DFT (r2SCAN) predicts that a neutral tellurium vacancy (4-fold site) in cesium uranium titanium telluride CsUTiTe5 (Pmma, no. 51) (supercell size: 32 atoms, reference: pure elements) (remark: doubtful: it includes the strain energy of another functional's geometry) has a formation enthalpy of 0.94 eV.
DFT (PBEsol) predicts that a thin (100)-oriented layer of barium silver copper antimonide BaAgCuSb2 (approximately 7 Å thick, indexed in the ordered unit cell, with Li on the outermost Cu sites) has a mean distance to the closest neighbouring atom of 2.828 angstrom, an out-of-plane distance between the outermost atoms of 5.400 angstrom and a nearest-neighbour separation between a substitutional atom and the host film of 2.791 angstrom.
DFT (PBEsol) gives MnFePt2Ni12 (P4/mmm) (remark: doubtful: the average over energy may be far from the value at the Fermi level itself, and can even change the other way) a spin polarisation in the vicinity of the Fermi level of -38.52 %.
DFT (PBEsol) predicts that a vanadium-for-silicon substitution in β-moly disilicide (1 in every 18 substituted) has a substitution energy E_sub of 1.54 eV.
hybrid DFT (HSE06) predicts that calcium thiosilicate (Fddd, no. 70) has an atomic volume of 24.3 Å^3/atom.
PET-OMat-S (machine-learned potential) gives YScCr2O8 (I-4m2) an atomic volume of 12.8 Å^3/atom.
DFT (PBEsol) gives SnGeSi4N8 (Pm, no. 6) an atomic volume of 11.7 Å^3/atom.
rev-vdW-DF2 predicts that palladium diselenide (Pa-3, no. 205) has a lattice parameter a of 6.226 angstrom.
HLE16 gives Ge4SeTe2S (Cm) (remark: doubtful) an onset energy of strong light absorption (abs. coeff. 10/μm) of 0.925 eV and a n(589 nm) of 4.513.
r2SCAN+SOC gives intermetallic VPt3Zn2 (P4/mmm, no. 123) an atomic volume of 14.1 Å^3/atom.
r2SCAN+rVV10 predicts that Co5IrPd6 (Cm) (far pair) has an average DOS within approximately ±0.4 eV of the Fermi level of 0.813 states/eV per atom, a spin polarisation in the vicinity of the Fermi level of -55.50 %, a net spin magnetisation per cell of 26.34 μ_B and a largest single-site spin moment (m_max) of 2.225 μ_B.
DFT (LDA) predicts that an ultrathin sheet of niobium tin sulfide NbSn2S6 (P-31m, no. 162) (1 layer thick) (remark: doubtful: the cells may differ in a second way, such as a distortion that only some of them made, so their differences needn't come from the stated change) has an E_vac − EF of 6.31 eV.
DFT (r2SCAN) predicts that a neutral antimony vacancy (site 6 of 6) in Ga2Al2AsSb3 (Pm, no. 6) (supercell size: 32 atoms, reference: pure elements) has a formation enthalpy of 3.08 eV.
hybrid DFT (HSE06) gives MgLi2SiS4 (I-42m, no. 121) an electron effective mass of 0.51 m_e.
DFT (r2SCAN) gives the sodium cadmium tin oxide Na2CdSnO4 (P2/m, no. 10) a calculated largest Eg near the Fermi energy of 1.835 eV and a calculated energy gap between occupied and unoccupied states of 1.835 eV.
DFT (r2SCAN) gives a neutral Y vacancy in Y2ScGaN4 (C2/m) (32-atom cell) a mean outward relaxation of the nearest neighbours around the defect of 0.142 angstrom and a greatest distance moved by any host atom of 0.390 angstrom.